Simulation summary

At the DFT (PBEsol) level, the band of the Si-O stretch of OH bonded to Si (mixed with the bend of OH bonded to Si; motion of the slab's own bonds; 8 modes per cell) at the reacting site before the step O-H* + SiPh(OMe)3 → O-SiPh(OMe)2* + MeOH on α-cristobalite SiO2(101) surface with 4.9 single silanol groups per nm² (1.6 nm² surface cell) (remark: such values missed their lab check in r2SCAN+rVV10) shows a harmonic wavenumber (intensity-weighted mean) of 910 cm-1.